Simulation summary

According to ωB97M-V/SMD//B3LYP-D4 with no outer waters, [Ti(C4H5O6)(OH)2(H2O)2]+ (solvent: water) (distorted octahedral, singlet, ligand bound by 1 alcohol O and 1 alcohol OH, protonated at carboxyl O ×2 and coordinated alcohol O; ligand, in any protonation state: L-tartrate) has a net atomic charge of titanium from intrinsic atomic orbitals of 1.49 e, a q(L-tart), IAO of -0.16 e, an average intrinsic atomic orbital (IAO) charge per OH ligand of -0.33 e, an average H2O ligand charge (IAO) of 0.16 e and a most positive H atomic charge (IAO) of 0.449 e.